Calculated properties

tetragonal Ca₂Ag₃La in P4/mmm
functional: HSEsol+SOC
computed energy band gap: 0.00 eV

tetragonal AgScTe₂ in P4̄m2
functional: r2SCAN meta-GGA
computed energy band gap: 1.55 eV

Cs2KBr3 in P-3m1
functional: HSE06 hybrid DFT
computed energy band gap: 5.40 eV

tetragonal SrCu₂Te₂ in I4/mmm, +2.4% uniaxial strain along [100]
functional: rev-vdW-DF2
computed energy band gap: 0.15 eV